Zn4Ni5 in I4/mmm, #139 / r2SCAN meta-GGA / nearest-neighbour Ni–Zn distance 2.40 Å / smallest nickel–nickel separation d_min 2.49 Å
Na3AcBi2S6 in C2/m / r2SCAN+rVV10 / nearest-neighbour Bi–S distance 2.83 Å / nearest-neighbour Na–S distance 2.84 Å / nearest-neighbour Ac–S distance 2.96 Å
AlGa8Zn2 in C2/m, #12 / r2SCAN meta-GGA / nearest-neighbour Zn–Ga distance 2.51 Å / smallest gallium–gallium separation d_min 2.60 Å / nearest-neighbour Zn–Al distance 2.60 Å
Pu3PdRb2O12 in C2/m, #12 / r2SCAN meta-GGA / nearest-neighbour Pu–O distance 1.91 Å / nearest-neighbour Pd–O distance 1.97 Å / nearest-neighbour Rb–O distance 3.18 Å
In2La3Ge in P-3m1, #164 / r2SCAN meta-GGA / nearest-neighbour La–Ge distance 3.26 Å / nearest-neighbour La–In distance 3.27 Å
AgAl in P4/nmm / r2SCAN meta-GGA / nearest-neighbour Ag–Al distance 2.73 Å
HgTl3Cs3Br8 in R-3m, #166 / r2SCAN+rVV10 / nearest-neighbour Hg–Br distance 2.86 Å / nearest-neighbour Tl–Br distance 3.31 Å / nearest-neighbour Cs–Br distance 3.52 Å
Al2FeTi2 in I41/amd, #141 / r2SCAN meta-GGA / nearest-neighbour Ti–Fe distance 2.44 Å / nearest-neighbour Fe–Al distance 2.47 Å
RuCoLi4O6 in C2, #5 / r2SCAN+U / nearest-neighbour Co–O distance 1.92 Å / nearest-neighbour Ru–O distance 1.95 Å / nearest-neighbour Li–O distance 2.02 Å
Co2Ti3Sc2 in C2/m, #12 / r2SCAN meta-GGA / nearest-neighbour Ti–Co distance 2.40 Å / nearest-neighbour Sc–Co distance 2.69 Å
In3V4Ti2C3 in C2/c, #15 / r2SCAN meta-GGA / nearest-neighbour V–C distance 2.02 Å / nearest-neighbour Ti–C distance 2.11 Å / nearest-neighbour Ti–In distance 2.92 Å
ScLaGe2 in Pnma, #62 / r2SCAN meta-GGA / smallest germanium–germanium separation d_min 2.62 Å / nearest-neighbour Sc–Ge distance 2.70 Å / nearest-neighbour La–Ge distance 3.15 Å